MoNiP (P-62m), r2SCAN structure
functional: HSE06
areal ballistic conductance for transport normal to the (0001) plane: 0.420 ×10¹⁵ S/m²
areal ballistic conductance for transport normal to the (101̄0) plane: 0.450 ×10¹⁵ S/m²
areal ballistic conductance for transport normal to the (112̄0) plane: 0.450 ×10¹⁵ S/m²
areal ballistic conductance for transport normal to the (101̄1) plane: 0.440 ×10¹⁵ S/m²

3R-Nb₂CS₂, crystal structure from r2SCAN
functional: HSE06
remark: without dispersion, so weakly bound layers or chains may lie too far apart
areal ballistic conductance for transport normal to the (0001) plane: 0.108 ×10¹⁵ S/m²
areal ballistic conductance for transport normal to the (101̄0) plane: 0.485 ×10¹⁵ S/m²
areal ballistic conductance for transport normal to the (112̄0) plane: 0.490 ×10¹⁵ S/m²
areal ballistic conductance for transport normal to the (101̄1) plane: 0.483 ×10¹⁵ S/m²

K₃Au₅In (Imma), r2SCAN-relaxed structure, a < c < b
functional: HSE06
areal ballistic conductance for transport normal to the (001) plane: 0.179 ×10¹⁵ S/m²
areal ballistic conductance for transport normal to the (100) plane: 0.232 ×10¹⁵ S/m²
areal ballistic conductance for transport normal to the (010) plane: 0.172 ×10¹⁵ S/m²
areal ballistic conductance for transport normal to the (110) plane: 0.233 ×10¹⁵ S/m²
areal ballistic conductance for transport normal to the (101) plane: 0.215 ×10¹⁵ S/m²
areal ballistic conductance for transport normal to the (011) plane: 0.176 ×10¹⁵ S/m²

SrRh₂P₂ (I4/mmm), crystal structure from r2SCAN
functional: PBEsol
areal ballistic conductance for transport normal to the (001) plane: 0.475 ×10¹⁵ S/m²
areal ballistic conductance for transport normal to the (100) plane: 0.538 ×10¹⁵ S/m²
areal ballistic conductance for transport normal to the (110) plane: 0.573 ×10¹⁵ S/m²
areal ballistic conductance for transport normal to the (101) plane: 0.545 ×10¹⁵ S/m²
areal ballistic conductance for transport normal to the (111) plane: 0.574 ×10¹⁵ S/m²

NbNiP₂ (Pnma), structure optimized with r2SCAN, axes chosen so that c > a > b
functional: r2SCAN
areal ballistic conductance for transport normal to the (001) plane: 0.256 ×10¹⁵ S/m²
areal ballistic conductance for transport normal to the (100) plane: 0.306 ×10¹⁵ S/m²
areal ballistic conductance for transport normal to the (010) plane: 0.286 ×10¹⁵ S/m²
areal ballistic conductance for transport normal to the (110) plane: 0.302 ×10¹⁵ S/m²
areal ballistic conductance for transport normal to the (101) plane: 0.307 ×10¹⁵ S/m²
areal ballistic conductance for transport normal to the (011) plane: 0.283 ×10¹⁵ S/m²

SrRu₂Ge₂ (I4/mmm), crystal structure from r2SCAN
functional: HSE06
areal ballistic conductance for transport normal to the (001) plane: 0.200 ×10¹⁵ S/m²
areal ballistic conductance for transport normal to the (100) plane: 0.214 ×10¹⁵ S/m²
areal ballistic conductance for transport normal to the (110) plane: 0.221 ×10¹⁵ S/m²
areal ballistic conductance for transport normal to the (101) plane: 0.226 ×10¹⁵ S/m²
areal ballistic conductance for transport normal to the (111) plane: 0.226 ×10¹⁵ S/m²

LaNi₄B (P6/mmm), crystal structure from r2SCAN
functional: r2SCAN
areal ballistic conductance for transport normal to the (0001) plane: 0.659 ×10¹⁵ S/m²
areal ballistic conductance for transport normal to the (101̄0) plane: 0.299 ×10¹⁵ S/m²
areal ballistic conductance for transport normal to the (112̄0) plane: 0.300 ×10¹⁵ S/m²
areal ballistic conductance for transport normal to the (101̄1) plane: 0.447 ×10¹⁵ S/m²

La₅Ni₂Al₃ (Cmcm), r2SCAN-optimized geometry with lattice parameters b < c < a
functional: r2SCAN + spin-orbit coupling
areal ballistic conductance for transport normal to the (001) plane: 0.281 ×10¹⁵ S/m²
areal ballistic conductance for transport normal to the (100) plane: 0.246 ×10¹⁵ S/m²
areal ballistic conductance for transport normal to the (010) plane: 0.224 ×10¹⁵ S/m²
areal ballistic conductance for transport normal to the (110) plane: 0.232 ×10¹⁵ S/m²
areal ballistic conductance for transport normal to the (101) plane: 0.276 ×10¹⁵ S/m²
areal ballistic conductance for transport normal to the (011) plane: 0.243 ×10¹⁵ S/m²

rock-salt HfC (Fm3̄m), crystal structure from r2SCAN
functional: r2SCAN
areal ballistic conductance for transport normal to the (001) plane: 0.250 ×10¹⁵ S/m²
areal ballistic conductance for transport normal to the (110) plane: 0.266 ×10¹⁵ S/m²
areal ballistic conductance for transport normal to the (111) plane: 0.279 ×10¹⁵ S/m²

BaPtGe₃ (I4mm), crystal structure from r2SCAN
functional: PBEsol
areal ballistic conductance for transport normal to the (001) plane: 0.342 ×10¹⁵ S/m²
areal ballistic conductance for transport normal to the (100) plane: 0.437 ×10¹⁵ S/m²
areal ballistic conductance for transport normal to the (110) plane: 0.433 ×10¹⁵ S/m²
areal ballistic conductance for transport normal to the (101) plane: 0.431 ×10¹⁵ S/m²
areal ballistic conductance for transport normal to the (111) plane: 0.430 ×10¹⁵ S/m²

α-TiAu, crystal structure from r2SCAN
functional: HSE06
areal ballistic conductance for transport normal to the (001) plane: 0.341 ×10¹⁵ S/m²
areal ballistic conductance for transport normal to the (100) plane: 0.642 ×10¹⁵ S/m²
areal ballistic conductance for transport normal to the (110) plane: 0.600 ×10¹⁵ S/m²
areal ballistic conductance for transport normal to the (101) plane: 0.585 ×10¹⁵ S/m²
areal ballistic conductance for transport normal to the (111) plane: 0.569 ×10¹⁵ S/m²

Sr3In4Pb (Cmcm), r2SCAN structure, axes a < b < c
functional: LAK
areal ballistic conductance for transport normal to the (111) plane: 0.122 ×10¹⁵ S/m²

Ru3Sn7 (Im-3m), r2SCAN structure
functional: r2SCAN
areal ballistic conductance for transport normal to the (001) plane: 0.294 ×10¹⁵ S/m²
areal ballistic conductance for transport normal to the (110) plane: 0.289 ×10¹⁵ S/m²
areal ballistic conductance for transport normal to the (111) plane: 0.291 ×10¹⁵ S/m²

D022 Al₃Ti (I4/mmm), D0₂₂ phase
functional: HSE06
remark: not checked against measurements
areal ballistic conductance for transport normal to the (001) plane: 0.496 ×10¹⁵ S/m²
areal ballistic conductance for transport normal to the (100) plane: 0.546 ×10¹⁵ S/m²
areal ballistic conductance for transport normal to the (110) plane: 0.494 ×10¹⁵ S/m²
areal ballistic conductance for transport normal to the (101) plane: 0.540 ×10¹⁵ S/m²
areal ballistic conductance for transport normal to the (111) plane: 0.502 ×10¹⁵ S/m²
mean ballistic G/A, averaged over all planes: 0.520 ×10¹⁵ S/m²

TaRhSi (Pnma), r2SCAN structure, axes b < a < c
functional: r2SCAN
areal ballistic conductance for transport normal to the (111) plane: 0.151 ×10¹⁵ S/m²

LaRh (Cmcm), r2SCAN-relaxed structure, a < c < b
functional: HSE06
areal ballistic conductance for transport normal to the (001) plane: 0.298 ×10¹⁵ S/m²
areal ballistic conductance for transport normal to the (100) plane: 0.248 ×10¹⁵ S/m²
areal ballistic conductance for transport normal to the (010) plane: 0.192 ×10¹⁵ S/m²
areal ballistic conductance for transport normal to the (110) plane: 0.245 ×10¹⁵ S/m²
areal ballistic conductance for transport normal to the (101) plane: 0.271 ×10¹⁵ S/m²
areal ballistic conductance for transport normal to the (011) plane: 0.294 ×10¹⁵ S/m²